Simulation summary

| formula | space group | system | method | calculated band gap [eV] | experiment |
|---|---|---|---|---|---|
| LiCrS2 | P-3m1, trigonal | same cell size and shape as LiCrSe2 | HSE | 2.36 | - |
| RbCrSe2 | C2/c | - | r2SCANh | 1.53 | - |
| Hf2Te | Cmcm | on the lattice of Ti2Te | HSE03 | 0.00 | - |
| LiH4PCO3 | P2_1/c, monoclinic | uniaxial [010] strain of -1.2% | HSE06+D3(BJ) | 7.68 | - |
| ZrN | P-62m | - | HSE | 0.00 | ZrN (phase not stated): band gap 0 eV (metallic, no gap) |
| LaMoO4 | I4_1/amd, tetragonal | - | GGA-PBEsol | 0.00 | - |
| KInP2S7 | C2, monoclinic | under 2 GPa pressure | r2SCANh | 3.15 | - |
| ordered Si0.5Ge0.375Sn0.125 | Amm2, orthorhombic | under 4 GPa pressure | optB88-vdW | 0.00 | - |
| Mn2MoN | R3m | +1% biaxial strain in the (11-20) plane | HSE | 0.00 | - |
| ordered Sn0.25Si0.75S2 | C2, monoclinic | - | N12 | 2.54 | - |
| In2PbCl2Br2 | C2/m | -1.2% biaxial strain in the (001) plane | DD-r2SCANH | 2.87 | - |
| MgCo2Ge | P4/mmm, tetragonal | - | GGA-PBEsol | 0.00 | - |
| Cd8SeTe7 | Pmm2 | - | HSE | 1.39 | - |
| Ni8Ga | I4/mmm, tetragonal | - | r2SCAN+rVV10 | 0.00 | - |
| Pt3AgCu4 | Pmm2, orthorhombic | - | BEEF-vdW | 0.00 | - |
| FeGa6Ge2 | P-62m, hexagonal | - | AM05 | 0.00 | - |